DFT results

Calculations on the gas-phase reaction Mo(N(CH3)2)4 + SiH3NHSiH3 → Mo(N(SiH3)2)(N(CH3)2)3 + HN(CH3)2 (second reactant: a molecular model of an imide bridge; surface modeled: silicon nitride) with ωB97X-D3(BJ) yield a Mo-N bond length in the first product (bond formed by the reaction) of 2.00 Å, a MBO of the newly formed Mo–N bond in product 1 of 0.79, a q_Mo (Hirshfeld, product 1) of 0.66 e, a H-N distance (new bond, second product) of 1.01 Å and a second-product Mayer bond order for the newly created H–N bond of 0.98.
Calculations on the protonolysis reaction MoOF4(g) + N2H4(g) → MoO(NH2NH)F3(g) + HF(g) with ωB97X-D3(BJ) yield a Mo-N bond length in the first product (bond formed by the reaction) of 1.97 Å, a MBO of the newly formed Mo–N bond in product 1 of 1.54, a q_Mo (Hirshfeld, product 1) of 0.97 e, a H-F distance (new bond, second product) of 0.93 Å and a second-product Mayer bond order for the newly created H–F bond of 0.97.
With ωB97X-D3(BJ), we obtain for the gas-phase reaction MoO2Br2 + Si(NH2)(OSiH3)3 → MoO2(NHSi(OSiH3)3)Br + HBr (second reactant: a molecular model of an amino group on oxide; surface modeled: silicon oxynitride) a Mo-N bond length in the first product (bond formed by the reaction) of 1.92 Å, a MBO of the newly formed Mo–N bond in product 1 of 1.01, a q_Mo (Hirshfeld, product 1) of 0.88 e, a H-Br distance (new bond, second product) of 1.42 Å and a second-product Mayer bond order for the newly created H–Br bond of 0.99.
With ωB97X-D3(BJ), we obtain for gaseous Mo(NtBu)2(OH)⁻ (singlet, anion of: bis(tert-butylimido)(hydroxo)molybdenum) a central atom–ligand distance d(Mo–N) of 1.749 Å, a Mo–O separation of 1.960 Å, a nitrogen–molybdenum–nitrogen angle of 115 ° and a θ(N–Mo–O) of 122 °.